DFT results

clean tungsten (110) surface, reaction CCTBA → CO* + C11H10Co2O5* (dissociative adsorption), 1.13 nm² cell
functional: r2SCAN+rVV10
remark: the saddle may be that of another motion
transition-state interatomic distance of the Co–C bond broken in the reaction: 2.91 angstrom
lower-bound estimate of the transition structure's imaginary frequency: 33 1/cm